DFT results

Crystal; Space group; Case; Method; Result; experiment
Ge2 Lu2 O5; P3̄m1, No. 164; at 4 gigapascals; PBE; volume per atom 14 Å³/atom; -
Zn6SSe5; P3m1; -; LDA; calculated band gap 1.6 eV; -
Ge1 O6 Sn1 Zn2; R3, No. 146; under uniaxial strain of -1.5% in the [0001] direction; PBEsol+D3(BJ); electron band mass 0.21 m_0; -
W4Se7Te; Cm; -0.8% uniaxial strain along [010]; PBE+D3(BJ); "a 26.58 angstrom; b-axis lattice constant 3.281 angstrom; unit-cell edge length c 5.730 angstrom; density 9.636 g/cm^3; mean NN distance 2.549 angstrom; minimum first-shell coordination distance d_min of W 2.530 angstrom"; -
MnFe2Ni9; P-3m1; +0.75% uniaxial strain along [1-100]; PBEsol; volume per atom 11 Å³/atom; -
TaNbN₂ (tantalum niobium nitride); P6̄, No. 174; under uniaxial strain of -1.5% in the [0001] direction; PET-OMAD-S (machine-learned potential); volume per atom 11 Å³/atom; -
F1 H1 Y1; F4̄3m, No. 216; at 12 gigapascals; PBE; calculated band gap 0.0 eV; -
NaI (sodium iodide); Fm3̄m, No. 225; -; AM05; static relative permittivity 8; static permittivity = 7.31 (NaCl structure, 300 K, 500 Hz to 20 MHz)